{"compound": "Sn₂GeSi", "space_group": "R3m, No. 160", "system": "indium substituting for tin (next to 1 Si and 3 Sn), substituted fraction x = 1/14", "method": "PW91", "remark": "doubtful: it includes the strain energy of another functional's geometry", "energy of substitution [eV]": 0.15}
{"compound": "GeSb₂Se₂Te₂", "space_group": "R3m, No. 160", "system": "cadmium substituting for antimony (next to 6 Se), substituted fraction x = 1/8", "method": "PET-OMat-S (machine-learned potential)", "remark": "doubtful: it includes the strain energy of another functional's geometry", "energy of substitution [eV]": -0.61}
{"compound": "CaF2-type PtGa₂", "system": "gold substituting for platinum, substituted fraction x = 1/8", "method": "r2SCAN+rVV10", "remark": "doubtful: it includes the strain energy of another functional's geometry", "energy of substitution [eV]": 1.11}
{"compound": "Y₂GeSiO₇", "space_group": "Cm, No. 8", "system": "fluorine substituting for oxygen (site 5 of 5), substituted fraction x = 1/21", "method": "PBE", "energy of substitution [eV]": 1.65}